Calculated properties

Crystal & Symmetry & System & Functional & net magnetic moment μ [μB per atom] \\
\hline
Mn2O3 & R-3 & -3% biaxial strain in the (0001) plane & PBEsol & 1.30 \\
K$_{2}$CuC$_{2}$O$_{6}$ & No. 43 & under an applied pressure of 3 GPa & AM05 & 0.09 \\
Fe$_{7}$Cu & No. 225 & - & r2SCAN+rVV10 & 2.42 \\
Mn$_{3}$AsCl$_{2}$Br & No. 6 & biaxial ε$_{∥}$ = -0.5%, (010) plane & PBEsol & 2.06 \\